Task: estimate the Tersoff (force field) result for SiGe [P-3m1] (+3% biaxial strain in the (0001) plane, other dimensions held).
Answer: strain energy per atom 24.46 meV per atom and average of the two in-plane principal stresses (tension taken as positive) 5.755 GPa

Q: What does r²SCAN give for Si2GeSn [Fmm2] (-1.5% uniaxial strain along [010], other dimensions held)?
A: The strain energy per atom is 2.004 meV per atom and the uniaxial tensile stress (negative in compression) is -1.577 GPa.

Task: estimate the SevenNet-l3i5 (machine-learned potential) result for purple gold (AuAl<sub>2</sub>) (+2% (001) biaxial strain).
Answer: strain energy per atom 3.683 meV per atom and average of the two in-plane principal stresses (tension taken as positive) 1.609 GPa

Q: What does revPBE+D3 give for AlSb [F-43m] (+3% uniaxial strain along [110])?
A: The strain energy per atom is 6.536 meV per atom and the uniaxial tensile stress (negative in compression) is 2.306 GPa.